(101̄0) LiGaS₂ surface (#164), 15.3 Å thick film by PW91 => E_vac − E_CBM 4.93 eV
(001) ordered Si₀.₅Ge₀.₅ surface (#51), 5.6-Å-thick slab passivated with hydrogen by HSE06@PBE => VBM depth below vacuum 5.65 eV
Al2NP (P3m1), (11-20) surface, 5.2 Å film by DFT-PBE => E_vac − E_CBM 3.98 eV
rock-salt HfN (#225) by DFT-PBE => lattice parameter a 4.548 Å, D_calc 13.59 g cm⁻³, ⟨d_NN⟩ 2.274 Å, mean separation ⟨d⟩ between hafnium and its 6 closest neighbors 2.274 Å; vs lab value: a = 4.51 Å (cubic, combustion-synthesized powder), density 13.9 g/cm³ (cubic)
ordered Sb₂S₁.₅Se₁.₅ (#26), freestanding sheet, 1 ML by PBE+D3(BJ) (remark: doubtful) => E_vac − E_CBM 4.29 eV
Lu4IrCuZn2 (R-3m) by vdW-DF2 (remark: doubtful) => density of states within about 0.2 eV of the Fermi energy 0.452 states/eV per atom
BiCl (#12), neutral Cl vacancy (V_Cl) (site 2 of 2), 24-site supercell, μ_Cl at the Cl-rich limit by rVV10 (remark: doubtful) => E_f 2.45 eV
Ca2Au2Pb (P4/mbm), (100) surface, 11.9 Å film by PET-OMAD-S (machine-learned potential) => surface energy γ 0.78 J/m²
CoAl₆ (#71) by DFT-PBE => bulk modulus 100 GPa
Nb₃W₅ (#229) by DFT (r2SCAN) => highest Γ-point phonon frequency of the simulation cell 262.7 cm-1, ΔH_mix from the Im3̄m end members Nb and W -51.28 meV/atom, ν_H 0.327, polycrystalline longitudinal sound velocity 5.151 km/s, transverse elastic wave velocity in the polycrystal 2.611 km/s, Debye temperature from elastic wave velocities 341.8 K
RuGa3 (P42/mnm), (100) surface, 16.0 Å film by DFT (LDA) => ⟨d_NN⟩ 2.426 Å, slab thickness between the outermost nuclei 14.35 Å, shortest interatomic distance 2.383 Å
NaCdSb (Pnma), Te substituting for Sb, 12.5% Te by DFT-PBEsol => calculated E_LUMO − E_HOMO 0.000 eV
InAlN2 (R3m), neutral N vacancy (next to 3 Al and 1 In), 28-atom cell, from the pure elements by PBE+D4 (remark: doubtful: it includes the strain energy of another functional's geometry) => E_f 3.78 eV
Si7C (P-43m), P substituting for C, 1 in 4 by DFT-PBE (remark: doubtful) => density of states within about 0.4 eV of the Fermi energy 0.117 states/eV per atom
MoSiC₂ (#186) by DFT-PBE (remark: without LO-TO splitting) => ω_max(Γ) 758 cm-1
BaPtSb (#187) by DFT (r2SCAN) (remark: doubtful) => density of states within about 0.4 eV of the Fermi energy 0.534 states/eV per atom